Computed values

r2SCAN run on MgZn3Se4 (space group P-43m), Zr on Mg's site, an ordered alloy finished: Bader charge of the Zr atom (defect charge +2) = 2.02 e, Bader charge of the Zr atom (defect charge +1) = 1.75 e, Bader charge of the Zr atom (defect charge 0) = 1.41 e
r2SCAN+rVV10 run on amorphous ZrF4, top Zr atom (originally bonded to 6 F) carrying 1 OCH3 (the surface has 1 F fewer), 1.39 nm² surface cell (remark: one site of one small amorphous model) finished: Bader charge of the Zr atom = 2.82 e, total Bader charge of the ligands = -0.51 e, outward displacement of the Zr atom = 0.00 Å, length of the Zr atom's shortest bond to the surface = 2.04 Å, number of the Zr atom's remaining bonds to the surface = 5